Simulation summary

- β-Si$_3$N$_4$, Al incorporated on the Si sublattice (AlSi), net spin 1 μB at charge 0 and 0 μB at charge -1: r²SCAN (remark: such energies were too low in their lab check) photon energy of vertical emission on electron capture at charge 0, if radiative 4.38 eV, vertical photoionization energy for hole emission from charge state 0 0.61 eV
- monoclinic HfO2 [P21/c], Zr on Hf's site next to a vacancy of O, on the O site with 3 Hf neighbours at a mean 2.08 Å, net spin 1 μB at charge +1 and 0 μB at charge 0, in a metastable form at charge 0: r²SCAN (remark: such energies were too low in their lab check) photon energy of vertical emission on electron capture at charge +1, if radiative 0.33 eV, optical ionization energy (vertical) for electron detrapping from charge 0 2.19 eV